First-principles data

DFT (r2SCAN) run on MgAl2S4 (magnesium aluminum sulfide) (I-4) finished: average Bader charge of Mg = 1.68 e, average Bader charge of Al = 2.35 e, average Bader charge of S = -1.59 e
r2SCAN+rVV10 run on C20H14Te2 (C2/c) finished: average Bader charge of C = -0.06 e, average Bader charge of H = 0.05 e, average Bader charge of Te = 0.26 e
DFT (r2SCAN) run on Y3O2N (Pnma) finished: average Bader charge of Y = 1.76 e, average Bader charge of O = -1.59 e, average Bader charge of N = -2.10 e
r2SCAN+rVV10 run on NaMgSb (P4/nmm) finished: average Bader charge of Na = 0.83 e, average Bader charge of Mg = 1.54 e, average Bader charge of Sb = -2.37 e